Task: estimate the DFT (LDA) result for the (100) surface of TiNbO4 (Cmmm) (6.6 Å film).
Answer: work function 4.87 eV

Task: estimate the DFT (LDA) result for HfZrTi2O8 (Cmm2).
Answer: lattice constant a 6.605 Å, lattice constant b 6.619 Å and lattice constant c 6.137 Å

Task: estimate the DFT-PBEsol result for the (001) surface of Co2P (Pnma) (13.1 Å film).
Answer: mean distance to the nearest neighbour 2.168 Å, distance between the film's outermost nuclei 11.58 Å and shortest distance between two atoms 2.123 Å

Task: estimate the AM05 result for the (010) surface of Fe2Co (Fmmm) (9.9 Å film).
Answer: density of states within about 0.2 eV of the Fermi level 0.871 states/eV per atom, spin polarisation near the Fermi level -46.44 % and largest spin moment on one atom 2.711 μB